First-principles data

| Crystal | Symmetry | Method | Result |
|---|---|---|---|
| Y2HgO4 | C2/m, no. 12 | r2SCAN shifted to the HSE06 gap | refractive index at 589 nm (along b) 2.04; refractive index at 589 nm (at 55° from a) 2.07; refractive index at 589 nm (at 23° from c) 2.20 |
| Na3Ce2ScSe6 | C2/m, no. 12 | r2SCAN+rVV10 shifted to the HSE06 gap | refractive index at 589 nm (perpendicular to the ab plane) 2.17; refractive index at 589 nm (along b) 2.31; refractive index at 589 nm (along a) 2.31 |
| Eu2H3Br | P-3m1 | r2SCAN shifted to the HSE06 gap | refractive index at 589 nm (across c) 2.75; refractive index at 589 nm (along c) 2.58 |
| Sr2PdO3 | Immm | r2SCAN shifted to the HSE06 gap | refractive index at 589 nm (along a) 2.08; refractive index at 589 nm (along b) 2.30; refractive index at 589 nm (along c) 2.31 |
| Rb2K2V2O7 | C2/m | r2SCAN shifted to the HSE06 gap | refractive index at 589 nm (at 43° from c) 1.72; refractive index at 589 nm (along b) 1.81; refractive index at 589 nm (at 30° from a) 1.82 |
| AgIrF6 | R-3, no. 148 | r2SCAN shifted to the HSE06 gap | refractive index at 589 nm (across c) 2.05; refractive index at 589 nm (along c) 2.70 |
| MgMnHfSe4 | Imma, no. 74 | r2SCAN shifted to the HSE06 gap | refractive index at 589 nm (along a) 2.93; refractive index at 589 nm (along b) 3.20; refractive index at 589 nm (along c) 3.25 |
| CsGd(CO3)2 | P-1, no. 2 | r2SCAN shifted to the HSE06 gap | refractive index at 589 nm (at 28° from b) 1.65; refractive index at 589 nm (at 49° from a) 1.66; refractive index at 589 nm (at 24° from c) 1.71 |